Simulation summary

HSE06+D3(BJ) gives C₁₄H₄Se₁₂ (#2) (keeping the C₁₄H₄S₁₂ lattice) a computed lowest direct bandgap of 1.399 eV and a hole effective mass (harmonic mean over directions) of 1.091 m_0.
r²SCAN predicts that Sr₃Cu₂Zn₂As₄ (#164) ((0001) plane strained biaxially by +1.2%) has a computed band gap of 0.00 eV.
r²SCAN gives CaPb₂Te₃ (#71) (+1% [010] uniaxial strain, lateral dimensions fixed) an electron effective mass of 0.18 m_0.
vdW-DF2 gives BaAl₂TiO₆ (#148) (keeping the BaAl₂HfO₆ lattice) a computed band gap of 2.79 eV.
MACE-MPA-0 (machine-learned potential) predicts that Pt₅Ni₃ (#119) has an incompressibility of 232 GPa.
HSE predicts that MgCdZn4O6 (P3) (+3% biaxial strain in the (0001) plane) has a V/N of 13.0 Å^3/atom.
LDA (VWN) predicts that antimony oxybromide (#129) ((001) plane strained biaxially by +3%) has a hole effective mass (harmonic mean over directions) of 0.815 m_0.
BLYP gives La₂RhPt₃Sn₄ (#115) (external pressure of 2 GPa) an average DOS within approximately ±0.2 eV of the Fermi level of 0.672 states/eV per atom.
r²SCAN+SOC predicts that IrCo (#221) (keeping the IrAl lattice) has an average DOS within approximately ±0.2 eV of the Fermi level of 0.668 states/eV per atom, a maximum local spin moment of 2.286 μ_B and a max. abs. orbital moment on a single atom of 0.166 μ_B.
HSE gives Ga₄Al₃SbAs₆ (#160) (applied [112̄0]–[0001] shear of +1.5%) a computed lowest direct bandgap of 0.750 eV, a strain-induced change in total energy of 0.651 meV/atom and a shearing stress of 0.587 GPa.
MACE-MPA-0 (machine-learned potential) predicts that GaAl₃N₂P₂ (#156) ((112̄0) plane strained biaxially by -1.5%) has a strain-induced change in total energy of 4.036 meV/atom and an average in-plane stress (tensile positive) of -2.776 GPa.
TM predicts that La₃Pd₄Si₄ (#71) (remark: doubtful: it includes the strain energy of another functional's geometry) has a heat of formation of -0.95 eV atom⁻¹.